compound, symmetry, theory, result
Tl3CeBi3Se8, "R-3m, #166", r2SCAN+rVV10, mean net atomic charge of Tl from Bader analysis 0.57 e; mean net atomic charge of Ce from Bader analysis 1.83 e; mean net atomic charge of Bi from Bader analysis 1.16 e; mean net atomic charge of Se from Bader analysis -0.88 e
YMg3Pd2, Immm, r2SCAN, mean net atomic charge of Y from Bader analysis 1.64 e; mean net atomic charge of Mg from Bader analysis 1.36 e; mean net atomic charge of Pd from Bader analysis -2.86 e
Li3CeU2S6, "C2/m, #12", r2SCAN, mean net atomic charge of Li from Bader analysis 0.91 e; mean net atomic charge of Ce from Bader analysis 1.79 e; mean net atomic charge of U from Bader analysis 1.92 e; mean net atomic charge of S from Bader analysis -1.39 e
Sr2Ag2BiAs, "P-6m2, #187", r2SCAN+rVV10, mean net atomic charge of Sr from Bader analysis 1.43 e; mean net atomic charge of Ag from Bader analysis -0.34 e; mean net atomic charge of Bi from Bader analysis -0.95 e; mean net atomic charge of As from Bader analysis -1.24 e
C14H12N6S2, "P-1, #2", r2SCAN+rVV10, mean net atomic charge of C from Bader analysis 0.28 e; mean net atomic charge of H from Bader analysis 0.11 e; mean net atomic charge of N from Bader analysis -0.97 e; mean net atomic charge of S from Bader analysis 0.25 e
Hf4AuGeN2, "P-6m2, #187", r2SCAN, mean net atomic charge of Hf from Bader analysis 1.69 e; mean net atomic charge of Au from Bader analysis -1.53 e; mean net atomic charge of Ge from Bader analysis -1.22 e; mean net atomic charge of N from Bader analysis -2.01 e
Na2CrMoO4, "P2/m, #10", r2SCAN+U, mean net atomic charge of Na from Bader analysis 0.87 e; mean net atomic charge of Cr from Bader analysis 1.82 e; mean net atomic charge of Mo from Bader analysis 1.86 e; mean net atomic charge of O from Bader analysis -1.35 e
KZn2(HPO4)(PO4), "P-1, #2", r2SCAN, mean net atomic charge of K from Bader analysis 0.90 e; mean net atomic charge of Zn from Bader analysis 1.41 e; mean net atomic charge of H from Bader analysis 0.66 e; mean net atomic charge of P from Bader analysis 3.88 e; mean net atomic charge of O from Bader analysis -1.52 e
Ba3Rh4Ge16, "I4/mmm, #139", r2SCAN, mean net atomic charge of Ba from Bader analysis 1.28 e; mean net atomic charge of Rh from Bader analysis -0.77 e; mean net atomic charge of Ge from Bader analysis -0.05 e
Y2AgGa3, P3m1, r2SCAN, mean net atomic charge of Y from Bader analysis 1.62 e; mean net atomic charge of Ag from Bader analysis -1.05 e; mean net atomic charge of Ga from Bader analysis -0.73 e
Li2CdGeBr6, "R3, #146", r2SCAN+rVV10, mean net atomic charge of Li from Bader analysis 0.91 e; mean net atomic charge of Cd from Bader analysis 1.09 e; mean net atomic charge of Ge from Bader analysis 1.03 e; mean net atomic charge of Br from Bader analysis -0.66 e
CaYAgS3, C2/m, r2SCAN, mean net atomic charge of Ag from Bader analysis 0.35 e; mean net atomic charge of Ca from Bader analysis 1.56 e; mean net atomic charge of Y from Bader analysis 2.02 e; mean net atomic charge of S from Bader analysis -1.31 e
Fe2VTe4, C2/m, r2SCAN, mean net atomic charge of Fe from Bader analysis 0.58 e; mean net atomic charge of V from Bader analysis 1.09 e; mean net atomic charge of Te from Bader analysis -0.56 e
NaTl3Be2F8, "P-3m1, #164", r2SCAN, mean net atomic charge of Na from Bader analysis 0.91 e; mean net atomic charge of Tl from Bader analysis 0.89 e; mean net atomic charge of Be from Bader analysis 1.78 e; mean net atomic charge of F from Bader analysis -0.89 e
InSn2Br5, "I4/mcm, #140", r2SCAN+rVV10, mean net atomic charge of In from Bader analysis 0.77 e; mean net atomic charge of Sn from Bader analysis 1.18 e; mean net atomic charge of Br from Bader analysis -0.63 e
C22H22N6O4, "P-1, #2", r2SCAN+rVV10, mean net atomic charge of C from Bader analysis 0.44 e; mean net atomic charge of H from Bader analysis 0.14 e; mean net atomic charge of O from Bader analysis -1.26 e; mean net atomic charge of N from Bader analysis -1.30 e
La8Sn5Te, "I-4, #82", r2SCAN, mean net atomic charge of La from Bader analysis 1.33 e; mean net atomic charge of Sn from Bader analysis -1.85 e; mean net atomic charge of Te from Bader analysis -1.45 e
schreibersite (Fe2NiP), -, r2SCAN, mean net atomic charge of Fe from Bader analysis 0.41 e; mean net atomic charge of Ni from Bader analysis -0.03 e; mean net atomic charge of P from Bader analysis -0.79 e
Y4PdAg2Al, "R-3m, #166", r2SCAN, mean net atomic charge of Y from Bader analysis 1.56 e; mean net atomic charge of Pd from Bader analysis -1.98 e; mean net atomic charge of Ag from Bader analysis -1.47 e; mean net atomic charge of Al from Bader analysis -1.32 e
C7H13N3O3, "P21, #4", r2SCAN+rVV10, mean net atomic charge of C from Bader analysis 0.77 e; mean net atomic charge of H from Bader analysis 0.17 e; mean net atomic charge of O from Bader analysis -1.26 e; mean net atomic charge of N from Bader analysis -1.25 e
CoZrBr6, "C2/c, #15", r2SCAN+U+rVV10, mean net atomic charge of Co from Bader analysis 1.14 e; mean net atomic charge of Zr from Bader analysis 2.28 e; mean net atomic charge of Br from Bader analysis -0.57 e
CrZnAl2, "I4/mmm, #139", r2SCAN, mean net atomic charge of Cr from Bader analysis 0.00 e; mean net atomic charge of Zn from Bader analysis -0.55 e; mean net atomic charge of Al from Bader analysis 0.27 e
ScFeBC, "P4/nmm, #129", r2SCAN, mean net atomic charge of Sc from Bader analysis 1.79 e; mean net atomic charge of Fe from Bader analysis 0.15 e; mean net atomic charge of B from Bader analysis 0.30 e; mean net atomic charge of C from Bader analysis -2.24 e
LaPtZn, "P-6m2, #187", r2SCAN, mean net atomic charge of La from Bader analysis 1.57 e; mean net atomic charge of Pt from Bader analysis -1.49 e; mean net atomic charge of Zn from Bader analysis -0.09 e
Ta4CoZn, P4/mcc, r2SCAN, mean net atomic charge of Ta from Bader analysis 0.61 e; mean net atomic charge of Co from Bader analysis -1.44 e; mean net atomic charge of Zn from Bader analysis -1.02 e
PbO2, "Pnma, #62", r2SCAN, mean net atomic charge of Pb from Bader analysis 2.15 e; mean net atomic charge of O from Bader analysis -1.08 e
Ac2O2Se, P-3m1, r2SCAN, mean net atomic charge of Ac from Bader analysis 2.16 e; mean net atomic charge of O from Bader analysis -1.46 e; mean net atomic charge of Se from Bader analysis -1.40 e
BaMg3Ni, "Pm-3m, #221", r2SCAN, mean net atomic charge of Ba from Bader analysis 0.93 e; mean net atomic charge of Mg from Bader analysis 1.08 e; mean net atomic charge of Ni from Bader analysis -4.16 e
rhombohedral EuMo6S8, -, r2SCAN, mean net atomic charge of Eu from Bader analysis 1.68 e; mean net atomic charge of Mo from Bader analysis 1.01 e; mean net atomic charge of S from Bader analysis -0.97 e
Ca2RhPt3As4, "P-4m2, #115", r2SCAN, mean net atomic charge of Ca from Bader analysis 1.47 e; mean net atomic charge of Rh from Bader analysis -0.32 e; mean net atomic charge of Pt from Bader analysis -0.80 e; mean net atomic charge of As from Bader analysis -0.06 e
AgBiP2O7, P21/c, r2SCAN, mean net atomic charge of Ag from Bader analysis 0.74 e; mean net atomic charge of Bi from Bader analysis 2.19 e; mean net atomic charge of P from Bader analysis 3.86 e; mean net atomic charge of O from Bader analysis -1.52 e
KZnUTe3, P21/m, r2SCAN+rVV10, mean net atomic charge of K from Bader analysis 0.81 e; mean net atomic charge of Zn from Bader analysis 0.54 e; mean net atomic charge of U from Bader analysis 1.68 e; mean net atomic charge of Te from Bader analysis -1.01 e